First-principles data

Compound & System & Theory & Remark & Lower end of the band's harmonic frequency range [cm^-1] & Highest harmonic normal-mode frequency within the band [cm^-1] \\
\hline
α-cristobalite SiO$_{2}$(101) with a single-silanol density of 4.9 nm⁻² & band of the symmetric C-H stretch of CH3 bonded to C (mixed with the symmetric C-H stretch of CH2 bonded to C and N; 2 modes per cell) at the reacting site after the step O-H* + SiMe3(NEt2) → O-SiMe2(NEt2)* + CH4, 1.6 nm² cell & r2SCAN+rVV10 & such values missed their lab check in r2SCAN+rVV10; the product may have lower forms & 3019 & 3025 \\